Simulation summary

Be₆C₂O₃ (P1, triclinic), non-spin-polarized by DFT (r2SCAN) => D_calc 2.19 g/cm^3, cohesive energy of the solid 5.43 eV per atom
Mn₄Ni₂PdCu₉ (P4/mmm, tetragonal) by DFT (r2SCAN) => ΔHf -0.10 eV per atom
Mg₃CoFe₈O₁₆ (I4̄2d, tetragonal) by r2SCAN+U => magnetic moment per atom 1.32 Bohr magnetons per atom
CrAuAl₂ (P3̄m1, trigonal) by DFT (r2SCAN) (remark: the magnetic order is undecided) => maximum local magnetic moment 2.74 μ_B, magnetization 0.00 T, modulus of the electron spin polarization P(EF) 0.00 %
Ru₂WO₇ (P2₁, monoclinic) by r2SCAN+rVV10 => D_calc 7.58 g/cm^3, cohesive energy of the solid 5.80 eV per atom
K2TlBi2F10 (P4/m), start: HSE06 by G₀W₀@HSE06 => lowest direct QP gap from one-shot GW starting from HSE06 5.55 eV, smallest vertical gap relative to the band gap Eg, both from HSE06-based G₀W₀ 0.15 eV
Ta₂Au₂Ge (P4/mbm, tetragonal) by DFT (r2SCAN) => V/N 18.0 Å³/atom
Tl₂HgCd₃Te₅ (Cm, monoclinic) by r2SCAN+rVV10 => magnetic moment per atom 0.00 Bohr magnetons per atom
Ti₇Ge (C2/m, monoclinic) by DFT (r2SCAN) => D_calc 5.02 g/cm^3, energy relative to competing phases 84 meV atom⁻¹, cohesive energy of the solid 4.75 eV per atom, N(EF) 0.91 per eV per atom
Gd₂VO₅ (Pna2₁, orthorhombic) by r2SCAN+U => ΔHf -3.33 eV per atom
LaMn₂Al₂ (I4/mmm, tetragonal) by DFT (r2SCAN) => maximum local magnetic moment 3.93 μ_B, magnetization 0.00 T, modulus of the electron spin polarization P(EF) 0.00 %, lowest energy among non-FM spin configurations, referenced to FM -166.8 meV per magnetic atom
CuNiO₂ (Cmme, orthorhombic) by r2SCAN+U => ΔHf -0.98 eV per atom
AgCu₂SbO₄ (P2/c, monoclinic) by r2SCAN+rVV10 => D_calc 6.99 g/cm^3, energy relative to competing phases 121 meV atom⁻¹, cohesive energy of the solid 4.08 eV per atom
BeSiO₃ (R3̄c, rhombohedral) by DFT (r2SCAN) => ΔHf -2.75 eV per atom
AuZn₂Bi (P4/mmm, tetragonal) by r2SCAN+rVV10 => D_calc 11.38 g/cm^3, energy relative to competing phases 244 meV atom⁻¹, cohesive energy of the solid 2.33 eV per atom, N(EF) 0.38 per eV per atom
Na₄Li₇Cu₃SnTe₉ (C222₁, orthorhombic) by HSEsol => D_calc 4.55 g/cm^3, energy relative to competing phases 49 meV atom⁻¹
ZnNbF6 (P42nm) by DFT (r2SCAN) => ΔHf -2.96 eV per atom
MgZnBi (P3̄m1, trigonal), (101̄3) facet by r2SCAN+rVV10 => surface energy γ 0.44 J m-2
Ti₅Cr₂C₇ (P1̄, triclinic), double counting: fixed, bands: pbesol, kelvin: 600 by PBEsol+DMFT at 600 K with a fixed double counting => magnetic-ion contribution to the states at the poorer edge of the DMFT gap (0 if there is no gap or a wide band sets it) 0.00 %
WAs2 (Cmc21), no spin by r2SCAN+rVV10 => V/N 16.9 Å³/atom
YAu₃S₃ (Im3̄, cubic) by r2SCAN+rVV10 => calculated minimum direct band gap 2.07 eV
Na₂MgS₂ (Ibam, orthorhombic) by hybrid DFT (HSE06) => magnetic moment per atom 0.00 Bohr magnetons per atom
Pb₃Os₂O₈ (P2/m, monoclinic), (102̄) facet by DFT (r2SCAN) (remark: may be polar) => surface energy γ 0.41 J m-2
Gd2InGe2 (P4/mbm) by DFT (r2SCAN) => calculated band gap 0.00 eV